{"compound": "tetragonal Sc2SbO2", "space_group": "I4/mmm, no. 139", "method": "r2SCAN+rVV10", "formation energy [eV/atom]": -2.85}
{"compound": "orthorhombic In2S3", "space_group": "Pbcn, no. 60", "method": "r2SCAN+rVV10", "formation energy [eV/atom]": -0.74, "measured": "In2S3 (I41/amd): formation enthalpy = -85 kcal/mol (298 K)"}
{"compound": "SrNiPt2Al2", "space_group": "Cmmm", "method": "PBE", "formation energy [eV/atom]": -0.85}
{"compound": "PbFCl-type LaSF", "method": "r²SCAN", "formation energy [eV/atom]": -3.46}
{"compound": "tetragonal Ca3PbH4", "space_group": "P4/mmm, no. 123", "method": "r²SCAN", "formation energy [eV/atom]": -0.68}
{"compound": "cubic SrMgHg2", "space_group": "Fm-3m, no. 225", "method": "r²SCAN", "formation energy [eV/atom]": -0.42}
{"compound": "tetragonal NaLi2AsS4", "space_group": "I-42m, no. 121", "method": "r²SCAN", "formation energy [eV/atom]": -0.96}
{"compound": "monoclinic MgGePCl3", "space_group": "Pm, no. 6", "method": "r2SCAN+rVV10", "formation energy [eV/atom]": -1.33}
{"compound": "tetragonal Li4SrN2", "space_group": "I4_1/amd, no. 141", "method": "r²SCAN", "formation energy [eV/atom]": -0.53}
{"compound": "orthorhombic KBi", "space_group": "Pmma, no. 51", "method": "vdW-DF-cx", "formation energy [eV/atom]": -0.37}
{"compound": "Th4ReAu", "space_group": "I422", "method": "r²SCAN", "formation energy [eV/atom]": -0.18}
{"compound": "tetragonal AlPO4", "space_group": "I-4, no. 82", "method": "HSE06", "formation energy [eV/atom]": -2.79, "measured": "AlPO4 (phase not stated): formation enthalpy = -1733.8 kJ/mol, or -2.9949 eV/atom (single crystal, 298 K)"}